r²SCAN on r²SCAN+rVV10 geometries run on α-cristobalite SiO2(101) with 4.9 single silanols per nm², surface O atom (bonded to H and Si, and to W of the adsorbate; donating an H bond to O; 0.2 Å below the adsorbate-free surface's top heavy atom) beside the adsorbed product of the step O-WCl4* + NH3 → O-WCl3(NH2)* + HCl (earlier: WCl5 binds at O-H and loses Cl as HCl), coverage 0.61 per nm² (remark: the product may have lower forms) finished: atoms-in-molecules (AIM) charge on O in the ground state = -1.47 e, Bader charge on core-ionised O, counting the hole's positive charge = -0.90 e
r²SCAN run on baddeleyite-type HfO2, C_O-Ti_Hf pair, charge state -2, at the O site coordinated by 4 Hf at 2.14–2.25 Å finished: Bader charge on a single O atom at 2.3 Å from the defect centre, the lower of 2 distinct values there = -1.33 e, Bader charge on a single O atom at 2.3 Å from the defect centre, the higher of 2 distinct values there = -1.26 e, atoms-in-molecules (AIM) charge of one oxygen atom 2.4 Å from the defect's center = -1.32 e, atoms-in-molecules (AIM) charge of one oxygen atom 2.6 Å from the defect's center = -1.28 e, atoms-in-molecules (AIM) charge of one hafnium atom 2.6 Å from the defect's center = 2.52 e, atoms-in-molecules (AIM) charge of one hafnium atom 2.7 Å from the defect's center = 2.53 e
r²SCAN run on baddeleyite (ZrO2), Ir_Zr, net charge -3 e finished: O Bader charge averaged over 2 atoms located 2.0 Å from the center of the defect = -1.18 e, O Bader charge averaged over 2 atoms located 2.2 Å from the center of the defect = -1.25 e, atoms-in-molecules (AIM) charge of one oxygen atom 2.6 Å from the defect's center = -1.20 e, atoms-in-molecules (AIM) charge of one oxygen atom 2.7 Å from the defect's center = -1.28 e, atoms-in-molecules (AIM) charge of one oxygen atom 2.8 Å from the defect's center = -1.29 e, atoms-in-molecules (AIM) charge of one zirconium atom 3.0 Å from the defect's center = 2.54 e
r²SCAN run on ordered Hf0.5Zr0.5O2 (Pc, #7), La_Hf-W_Hf pair, defect with net charge +1 in the polar orthorhombic polymorph, (001) planes occupied alternately by hafnium and zirconium finished: atoms-in-molecules (AIM) charge of one oxygen atom 3.2 Å from the defect's center = -1.25 e, Bader charge on a single O atom at 3.7 Å from the defect centre, the lower of 2 distinct values there = -1.34 e, Bader charge on a single O atom at 3.7 Å from the defect centre, the higher of 2 distinct values there = -1.23 e, atoms-in-molecules (AIM) charge of one oxygen atom 3.9 Å from the defect's center = -1.31 e, atoms-in-molecules (AIM) charge of one oxygen atom 4.0 Å from the defect's center = -1.32 e, atoms-in-molecules (AIM) charge of one oxygen atom 4.1 Å from the defect's center = -1.33 e